Simulation summary

r2SCAN meta-GGA predicts that Be<sub>3</sub>WN<sub>4</sub> (space group I-42m, #121) has a ρ<sub>calc</sub> of 6.18 g/cm^3, a decomposition energy ΔE<sub>d</sub> (compound minus competing phases) of 16 meV/atom and a cohesive energy of 5.76 eV/atom.
r2SCAN+rVV10 predicts that Ge<sub>3</sub>Si<sub>5</sub> (space group Pmma, #51) has a B<sub>0</sub> of 89 GPa.
r2SCAN meta-GGA gives MgCd<sub>3</sub>O<sub>4</sub> (space group Cmmm, #65) a B<sub>0</sub> of 151 GPa.
HSE06 hybrid DFT predicts that ScOI (space group P6cc, #184) has a volume of 30.1 Å3/atom.
r2SCAN meta-GGA gives a neutral vacancy on the Nd sublattice (V<sub>Nd</sub>) in SrNd<sub>2</sub>Os<sub>3</sub>Si<sub>9</sub> (space group Fmm2, #42) (Nd-rich growth conditions) a ΔE<sub>f</sub> of 5.28 eV.
r2SCAN+rVV10 gives K<sub>5</sub>Ir<sub>8</sub>B<sub>8</sub> (space group I4/mmm, #139) a B<sub>0</sub> of 53 GPa.
HSE06 hybrid DFT predicts that beta-cristobalite-type GeO<sub>2</sub> (space group I-42d, #122) has a theoretical smallest direct gap of 6.00 eV, a ρ<sub>calc</sub> of 3.50 g/cm^3 and a decomposition energy ΔE<sub>d</sub> (compound minus competing phases) of 10 meV/atom. When GeO2 (rutile, P42/mnm) is measured, the optical gap is 5.35 eV (direct-allowed transition). When GeO2 (α, tetragonal, P42/mnm) is measured, the density is 6.239 g/cm³ (293 K).
r2SCAN meta-GGA gives Ba3Rh2O9 (space group P63/mmc) a shear modulus of 27 GPa and a Young's modulus of elasticity of 73 GPa.